{"formula": "the reaction CH3CH2C* → CH3CHC* + H* on Ru(0001)", "xc": "optB88-vdW//rev-vdW-DF2", "remark": "the same calculation in rev-vdW-DF2 missed its lab check", "E_a from the adsorbed reactant [eV]": 0.46}
{"formula": "the reaction CHCHCCCHO* → CCCHO* + C2H2* on Mo(321)", "xc": "optB88-vdW//rev-vdW-DF2", "remark": "the same calculation in rev-vdW-DF2 missed its lab check", "E_a from the adsorbed reactant [eV]": 0.62}
{"formula": "IrF6* → IrF5* + F* on Ir(111) with 9.7 × 10¹⁴ F atoms/cm² present beforehand", "case": "simulation cell of 1.03 nm² in the surface plane", "xc": "r²SCAN+rVV10//rev-vdW-DF2", "remark": "the same calculation in rev-vdW-DF2 missed its lab check on clean surfaces' barriers", "E_a from the adsorbed reactant [eV]": 0.61, "transition-state energy relative to the gas-phase reactant [eV]": -2.29, "change in apparent activation energy relative to the clean surface, both measured from the gas phase [eV]": 0.47}
{"formula": "the reaction CH2C(O)CHC(CH2)O* → CH2CCHC(CH2)O* + O* on Ni/Si-terminated NiSi(010) (axes b < a < c)", "xc": "RPBE//rev-vdW-DF2", "E_a from the adsorbed reactant [eV]": 1.51}
{"formula": "reaction Rh(Cp)* → Rh* + (Cp)* on Rh(211)", "xc": "r²SCAN+rVV10//rev-vdW-DF2", "remark": "the same calculation in rev-vdW-DF2 missed its lab check; the slab's lower magnetic state isn't used", "E_a from the adsorbed reactant [eV]": 0.46}
{"formula": "reaction AlCpCl* → Al(Cp)* + Cl* on Al-terminated θ-CuAl2(001)", "xc": "r²SCAN+rVV10//rev-vdW-DF2", "remark": "the same calculation in rev-vdW-DF2 missed its lab check", "E_a from the adsorbed reactant [eV]": 0.46}
{"formula": "the reaction NH3* → NH2* + H* on W(110)", "xc": "optB88-vdW//rev-vdW-DF2", "remark": "the same calculation in rev-vdW-DF2 missed its lab check", "E_a from the adsorbed reactant [eV]": 0.92, "transition-state energy relative to the gas-phase reactant [eV]": -0.28}
{"formula": "CNH2(a) → CNH(a) + H(a) on Ti5Si3(0001)-Si/Ti", "xc": "r²SCAN+rVV10//rev-vdW-DF2", "remark": "the same calculation in rev-vdW-DF2 missed its lab check; run without spin, with rev-vdW-DF2's change with spin added; the program warned about an electronic state; the barrier may be too low, as DFT didn't follow the whole path", "E_a from the adsorbed reactant [eV]": 0.90}